First-principles data

- 5-layer stack of WS2 in AbA BcB CaC AcA CbC stacking, sites lettered from the bottom, anions in capitals: r²SCAN+rVV10 (remark: not checked against measurements) energy of the conduction band bottom at K with the top-side vacuum level set to zero -4.151 eV, fraction of the CBM state localized on layer 1 from the bottom 100 %, fraction of the CBM state localized on layer 2 from the bottom 0.00 %, fraction of the CBM state localized on layer 3 from the bottom 0.00 %, fraction of the CBM state localized on layer 4 from the bottom 0.00 %, fraction of the CBM state localized on layer 5 from the bottom 0.00 %